Simulation summary

Compound & Symmetry & Functional & Remark & Energy of mixing from SrHg and CaHg in the Pm-3m structure [meV/atom] \\
\hline
Sr2CaHg3 & P-3m1 & r2SCAN & doubtful: it includes the strain energy of another functional's geometry & 11.60 \\